Simulation summary

dried non-crystalline SiO₂ with strained, surface-exposed Si and free OH at an areal density of 1.4 nm⁻², surface O atom (bonded to 2 Si, and to Zr of the adsorbate; 1.4 Å below the adsorbate-free surface's top heavy atom) beside reacted Zr(NEtMe)4 (split into C9H24N3Zr (on O and Si) and C3H8N (on Si)), at a coverage of 0.69/nm² by PBEsol ΔSCF on r2SCAN+rVV10 geometries (remark: its lab check passed, but had no case like this; one small patch, and a learned potential made the glass; the surface is metastable, as it has a lower form; other products may be lower) → core-level O 1s binding energy (from the vacuum level of the adsorbate-free surface, calibrated to one measured line) 537.77 eV, core-level O 1s binding-energy shift (relative to the substrate's own line) -0.41 eV
the gas-phase reaction Sc(SH)3 → Sc(SH)2 + SH by PBE0-D3(BJ) (remark: not checked against measurements) → bond dissociation enthalpy at 298 K 380.6 kJ/mol, reaction entropy at 298 K and 1 bar 154 J/(mol K)
SiMe3(NHSiMe3) adsorbed on bare monoclinic ZrO2(-111), coverage 0.75 per nm², reacted: split into SiC3H9 (on O) and SiC3H10N (on Zr), 1 Si-N bond opened by r2SCAN+rVV10 (remark: not checked against measurements; other products may be lower) → reactive adsorption energy from the gas (negative if exothermic) -2.11 eV
gaseous MoS, name: molybdenum monosulfide by CCSD(T)//ωB97X-D3(BJ) (remark: not checked against measurements) → vertical ionization energy 7.31 eV, vertical electron affinity 1.41 eV, adiabatic electron affinity 1.52 eV, anion vertical detachment energy 1.59 eV
3C-SiC [F-43m], Co on C's site by HSE06 (remark: a further charge may be stable; this method missed its lab check) → highest stable charge 2 e, lowest stable charge 0.00 e
wurtzite GaN with B on 6.25% of the cation sites, stress-free, one quasi-random Ga45B3N48 cell by HSE06 on r2SCAN+rVV10 geometries (remark: this method missed its lab check) → calculated band gap (counting any defect levels) 3.43 eV
Rh_6/ML-MoS₂ (ML = monolayer), lowest-energy geometry found, no chemical reaction with the support by PBEsol (remark: the same calculation in r2SCAN+rVV10 missed its lab check) → binding energy per atom against isolated adatoms (positive if bound) 0.86 eV, energy to detach one atom as an isolated adatom 1.41 eV, energy per atom relative to the bulk metal 1.96 eV, binding energy per atom against free atoms (positive if bound) 4.71 eV, energy to split into adsorbed clusters of 4 and 2 atoms 1.69 eV
β-Si₃N₄(0001) surface with 6.0 NH₂/nm² and 6.0 NH/nm², reaction N-H* + Mo(NtBu)2(NMe2)2 → N-Mo(NtBu)2(NMe2)* + HNMe2 (first ligand exchange), lateral cell area of 1.50 nm² by HSE06-D3(BJ)//r2SCAN+rVV10 (remark: not checked against measurements) → adsorption energy before reaction (negative if bound) -0.86 eV, reaction energy (from the separated reactants to the separated products) -0.88 eV, reaction energy (from the separated reactants to the adsorbed products, before desorption) -0.57 eV